Simulation summary

* Cl2OSU [R3m]: HISS+SOC (remark: doubtful: it includes the strain energy of another functional's geometry) ΔE_mix vs. R-3m UO2Cl2 and R-3m US2Cl2 17.25 meV/atom
* Ga3NiSi2Y3(10-10) surface [P-62m], 5.9 Å film: PET-OMat-S (machine-learned potential) surface energy per unit area 1.08 J/m²
* PtS2Se2Ta [Cm]: r2SCAN+D3(BJ) average layer spacing d_avg 5.913 Å
* Al3Cu [P-3m1], point defect In_Al (site 5 of 7), 2.08% In: DFT-r2SCAN a 2.813 Å, unit-cell parameter c 34.58 Å, ⟨d_NN⟩ (dopant site, 12-fold coordination) 2.811 Å, lattice volume change on a per-atom basis 0.987 %
* AgAu2(001) surface [I4/mmm], 12.3 Å film: DFT-r2SCAN surface energy per unit area 0.91 J/m²
* WMn2Ga [Fm-3m], (110) surface, 8.3 Å film: mBEEF (remark: doubtful) work function Φ 4.83 eV
* Ge5SiTi3 [C2]: PET-MAD-S 1.6 (machine-learned potential) enthalpy of formation -0.40 eV atom⁻¹
* Ag3Cu2(101) surface [P4/mmm], 11.1 Å film: HISS (remark: doubtful: it includes the strain energy of another functional's geometry) surface energy per unit area 1.10 J/m²
* GaInPSb(100) surface [Pmm2], 6.3 Å film: rev-vdW-DF2 (remark: doubtful: it includes the strain energy of another functional's geometry) surface energy per unit area 0.56 J/m²
* I2Mg2Se, freestanding sheet: DFT-r2SCAN a 4.034 Å, out-of-plane distance between the outermost atoms 6.512 Å
* Cu2HgS2Se2Si [Fmm2]: PET-OMAD-S (machine-learned potential) (remark: without LO-TO splitting) maximum zone-center phonon frequency (no LO-TO splitting) 458 cm^-1
* KMnF3 [Pnma], Ni substituting for Mn, 1 in 8: r2SCAN+rVV10 (remark: not the ground state; doubtful: it includes the strain energy of another functional's geometry) energy of substitution 1.90 eV
* NiPt9Sc2 [P4/mmm], point defect Au_Pt (site 1 of 4), 1 in 18: PBEsol+DMFT maximum long-time d-shell magnetic moment in the paramagnetic phase 0.497 Bohr magnetons, max. d-shell μ_inst 1.068 Bohr magnetons
* BaNiGa3 [I4mm], (100) surface, 6.6 Å film: DFT-PBEsol surface energy per unit area 0.89 J/m²
* AcKSeTe [R3m]: DFT-HSE06 calculated electronic band gap 2.77 eV
* Au4SbSn2 [P2_1/m], point defect Ga_Au (7-fold site), 1 in 16: OFR2 electronic density of states near the Fermi level (within about 0.4 eV) 0.444 states/eV per atom